Computed values

We ran CCSD(T)//ωB97X-D3(BJ) on the protolysis reaction NbF₅(g) + CH₃CH(CH₃)OH(g) → Nb(CH₃CH(CH₃)O)F₄(g) + HF(g) (remark: the same calculation in ωB97M-V missed its lab check on transition metals' reaction enthalpies) and found that its heat of reaction ΔH at 298 K is -14.0 kJ mol⁻¹.
We ran ωB97X-D3(BJ) on gaseous ZrF4(thf)⁻ (doublet, anion of: tetrafluoro(tetrahydrofuran)zirconium) (remark: the ion is at best metastable) and found that its Hirshfeld charge q(Zr) is 0.44 e, its minimum Hirshfeld atomic charge q(F) is -0.36 e, its maximum Hirshfeld partial charge among the F atoms is -0.35 e, its Hirshfeld charge on the tetrahydrofuran ligand is 0.00 e, its spin population (Hirshfeld) of the zirconium atom is 0.86 and its lowest Hirshfeld atomic spin density among the F atoms is 0.01.